{"compound": "Ga3AsTeSe2", "space_group": "Cm", "method": "rev-vdW-DF2", "density [g/cm³]": 5.10, "energy above competing phases [meV/atom]": 17}
{"compound": "Ho₂Rh₃Sn₅", "space_group": "Cmc2₁, orthorhombic", "method": "DFT (r2SCAN)", "density [g/cm³]": 9.83, "energy above competing phases [meV/atom]": -16, "states at Fermi level [per eV per atom]": 0.39}